formula & system & method & remark & ⁷¹Ga C_Q [MHz] \\
\hline
low-density amorphous InGaZnO$_{4}$ (5.24 g/cm³) & Ga atom (bonded to 4 O; 3.46 Å from the defect) at an O vacancy holding one H (charge -1; as H on metal; the missing O was bonded to 2 In and 1 Ga; nearest metals In at 1.6 Å, In at 2.0 Å, In at 2.9 Å, In at 3.5 Å and Ga at 3.5 Å) & HSE06 on r2SCAN geometries & such values missed their lab check; a learned potential made the glass; metals trap two of the electrons, and in HSE06 such forms are almost never as stable as charge +1 & 16.7 \\